DFT results

Q: What does transition-state theory on HSE06-D3(BJ)//r2SCAN+rVV10 give for the reaction O-H* + Ru(dmbd)(CO)3 → O-Ru(CO)3(dmbd·H)* (Ru(dmbd)(CO)3 = tricarbonyl(2,3-dimethylbutadiene)ruthenium) at a full inhibitor layer of butylphosphonic acid (bound by BuPO3H2 + OH* → PC4H10O3* + H2O; 3.4 per nm²) on amorphous SiO2 surface bearing 4.1 OH groups per nm² (lateral cell area 1.45 nm², under 10 Pa of gas) (remark: not checked against measurements; from a constrained structure, not a true saddle; one patch of a glass that a learned potential made; the final products' energy is unknown; the slab has a lower form; with estimated vibrations)?
A: The log10(r_net / s⁻¹) per site at 150 °C, competing reactions neglected is -58.3, the log10(r_net / s⁻¹) per site at 250 °C, competing reactions neglected is -47.4 and the log10(r_net / s⁻¹) per site at 350 °C, competing reactions neglected is -39.9.

Task: estimate the transition-state theory on rev-vdW-DF2//r2SCAN+rVV10 result for the reaction C5H7O2* + H2O → Hacac + OH* at a full inhibitor layer of acetylacetone (enol) (bound by Hacac + NH2* → C5H7O2* + NH3; 3.4 per nm²) on a-Si3N4 with 4.3 NH2/nm² and 4.3 NH/nm² (lateral cell area 1.16 nm², under 10 Pa of gas) (remark: r2SCAN+rVV10 missed its lab check on layers' densities and losses; a higher saddle may lie on the way; its edge-sharing tetrahedra may be unusually reactive; one patch of a glass that a learned potential made; the loss may only thin the layer; the slab has a lower form).
Answer: log10(r_net / s⁻¹) per site at 150 °C, competing reactions neglected -6.4, log10(r_net / s⁻¹) per site at 250 °C, competing reactions neglected -5.2, log10(r_net / s⁻¹) per site at 350 °C, competing reactions neglected -4.3 and log10(r_net / s⁻¹) per site at 450 °C, competing reactions neglected -3.7